Calculated properties

The reaction SiHCl3(g) → SiHCl2* + Cl* (dissociative adsorption; the two halves go to the two atoms of one dimer) at whichever two nearby dimer atoms give the lowest path (bare Ge and bare Ge) on clean Ge(001)-2x1 with its in-plane lattice constant changed by −3.0% (2.41 nm² cell) was studied in HSE06-D3(BJ)//r2SCAN+rVV10 (remark: not checked against measurements), where its E_ads before reaction (negative = bound) equals -0.55 eV and its energy of reaction, from isolated reactants to product equals -1.84 eV.

Within r2SCAN+rVV10, a shorted SrRuO3(001)/PbTiO3(001)/SrRuO3(001) MFM stack (tetragonal P4mm ferroelectric, RuO2 electrode termination) (9 cation planes thick, ending in PbO, cubic perovskite SrRuO3 strained to fit the film, abrupt single-domain model, planes counted from the interface that the polarization points away from) (remark: not checked against measurements) is found to have an out-of-plane polar offset Δz(cation–anion) at cation plane 1 of 0.14 Å, an out-of-plane polar offset Δz(cation–anion) at cation plane 2 of 0.09 Å, an out-of-plane polar offset Δz(cation–anion) at cation plane 3 of 0.13 Å, an out-of-plane polar offset Δz(cation–anion) at cation plane 4 of 0.11 Å, an out-of-plane polar offset Δz(cation–anion) at cation plane 5 of 0.12 Å and an out-of-plane polar offset Δz(cation–anion) at cation plane 6 of 0.11 Å.

A Zn atom (bonded to 4 O at 1.87 to 2.05 Å) in amorphous Ga-Zn oxide (Ga:Zn = 1:2) (defect-free, quenched sample 1) was studied in r2SCAN meta-GGA (remark: such values missed their lab check; a learned potential made the glass), where its C_Q(⁶⁷Zn) equals -22.7 MHz and its EFG tensor asymmetry equals 0.23.

The nitrogen–vacancy complex (NSi–VSi) in diamond cubic silicon (Fd-3m) (net spin 1 μB at charge 0 and 0 μB at charge -1) was studied in HISS + one-dimensional multiphonon theory with HSE06 coupling (remark: the spin is unsure; such values missed their lab check badly, and real capture can be far faster), where its σn (direct multiphonon, 300 K, q = 0) equals 1.1e-13 cm².

An O atom (bonded to 1 In, 2 Ga and 1 Zn at 1.90 to 2.19 Å) in amorphous In-Ga-Zn-O (In:Ga:Zn = 2:2:1) (defect-free, quenched sample 2) was studied in r2SCAN with semicore states (remark: such values missed their lab check; a learned potential made the glass), where its C_Q(¹⁷O) equals -3.59 MHz.

Within DFT-LDA, a (001) superlattice of rock-salt MgO and BeO (2 and 1 cation planes in turn, stress-free, space group Cmc21, pseudocubic axes a ≤ b) (remark: the same calculation in r2SCAN+rVV10 missed its lab check; the rock-salt cell is probably only metastable; functionals give different forms of the rock-salt cell; functionals give different space groups) is found to have a polar soft-mode frequency ωSM along a of 298 cm-1, a soft-mode frequency along the b axis of 271 cm-1, a frequency of the c-polarised soft phonon of 189 cm-1, a soft-mode fraction of the ionic dielectric constant along a of 0.49, a soft-mode dielectric strength normalised to the sum over all polar phonons (E ∥ b) of 0.45 and a fraction of the c-axis ionic permittivity due to the soft mode of 0.93.

Within r2SCAN meta-GGA, an O atom (bonded to 2 In and 2 Zn; 3.16 Å from the defect) at an O vacancy holding one H (charge +1; as H on metal; the missing O was bonded to 1 In, 1 Ga and 1 Zn; nearest metals Ga at 1.6 Å, In at 2.1 Å, Zn at 2.4 Å, Zn at 3.2 Å and Zn at 3.3 Å) in amorphous In-Ga-Zn-O (In:Ga:Zn = 1:1:2) (remark: such values missed their lab check; a learned potential made the glass) is found to have a C_Q(¹⁷O) of 2.33 MHz and an EFG tensor asymmetry of 0.48.

Nitrogen in an interstitial position (N_{i}) in 4H-silicon carbide (net spin 1 μB at charge 0 and 0 μB at charge -1, in a metastable form at charge 0) was studied in r2SCAN + one-dimensional multiphonon theory with HSE06 coupling (remark: such values missed their lab check badly, and real capture can be far faster), where its σn (direct multiphonon, 300 K, q = 0) equals 1.1e-14 cm².

silver orthoborate (Ag3BO3) (R32) (r2SCAN structure) was studied in PBEsol + Boltzmann transport with a constant mean free path (remark: the same calculation in r2SCAN missed its lab check; the lattice has imaginary phonons at 295 K in one or more functionals; a component's sign depends on the scattering that is assumed), where its ordinary Hall effect (OHE) coefficient in a weak a-axis magnetic field at 295 K (negative for electrons) equals 12.3 ×10⁻¹⁰ m³/C, its ordinary part of the weak-field Hall coefficient at 295 K for H//c (RH < 0 if electron-like) equals -44.1 ×10⁻¹⁰ m³/C and its direction-averaged ordinary low-field Hall coefficient RH at 295 K (negative for electrons) equals -6.51 ×10⁻¹⁰ m³/C.

Within r2SCAN meta-GGA, an O atom (bonded to 2 In and 1 Ga; 3.59 Å from the defect) at an O vacancy (charge 0; the missing O was bonded to 4 In; nearest metals In at 1.9 Å, In at 2.2 Å, In at 2.6 Å, In at 2.7 Å and Zn at 3.2 Å) in amorphous In-Ga-Zn-O (In:Ga:Zn = 2:1:1) (remark: such values missed their lab check; a learned potential made the glass) is found to have a C_Q(¹⁷O) of 5.78 MHz and an EFG tensor asymmetry of 0.46.

the cyclo[C(CH3)(SiH2)CHCHCHCH] ring adsorbed on Si-terminated PtSi(011) (b < a < c setting) was studied in r2SCAN+rVV10//rev-vdW-DF2 (remark: the same calculation in rev-vdW-DF2 missed its lab check), where its formation energy w.r.t. CH4(g) + SiH4(g) + H2(g) equals 4.75 eV.

Within ωB97X-D3(BJ), gaseous ZnCl(StBu)⁺ (doublet, cation of: (tert-butanethiolato)chlorozinc) is found to have a Zn–Cl interatomic distance of 2.056 Å, a Zn–S interatomic distance of 2.249 Å and a Cl–Zn–S angle of 176 deg.

Tetrakis(dimethylamido)titanium adsorbed on a full inhibitor layer of butanethiol (bound by BuSH + OH* → C4H9S* + H2O; 2.7 per nm²), less one molecule per cell, on a-TiO2 with an OH site density of 4.1 sites/nm² (1.46 nm² cell) was studied in transition-state theory on r2SCAN+rVV10 (remark: not checked against measurements; one patch of a glass that a learned potential made; with estimated vibrations), where its Arrhenius parameter Ea of molecular desorption at 250 °C equals 1.55 eV, its log₁₀ of the Arrhenius prefactor for desorption of the intact molecule, in s⁻¹, at 250 °C equals 20.7, its log10 of the rate constant for non-dissociative desorption in s⁻¹ at 150 °C equals 2.2, its log10 of the rate constant for non-dissociative desorption in s⁻¹ at 250 °C equals 5.8 and its log10 of the rate constant for non-dissociative desorption in s⁻¹ at 350 °C equals 8.2.

A Ga atom (with a share of the trapped electrons; neighbours O at 1.92, 1.96, 2.03 and 2.18 Å; nearest metal Ga at 2.48 Å; 4.47 Å from the defect) at interstitial H (charge -1; as a hydroxyl; nearest metals Ga at 2.4 Å, Ga at 2.4 Å, In at 2.5 Å, In at 2.6 Å and Ga at 3.0 Å) in amorphous In-Ga-O with In:Ga = 1:5 was studied in r2SCAN meta-GGA (remark: a learned potential made the glass; metals trap two of the electrons, and in HSE06 such forms are almost never as stable as charge +1), where its s-electron gain inside the atomic sphere vs. the same atom with no defect equals 0.11.

MoSi2 (C11b), (114)[1-10] symmetric tilt GB, P on Si site (substituting for Si 0.2 Å from the boundary plane, one solute atom per 0.81 nm²) was studied in r2SCAN meta-GGA (remark: not checked against measurements), where its energy change on moving the solute from a substitutional site in bulk MoSi2 to the segregation site equals -0.26 eV.

gaseous Li(O2CH) (name: (formato)lithium) was studied in B2GP-PLYP-D3(BJ)//ωB97X-D3(BJ) (remark: not checked against measurements; more diffuse functions might bind the anion more), where its EA (adiabatic) equals 0.19 eV and its vertical photodetachment energy of the anion equals 0.22 eV.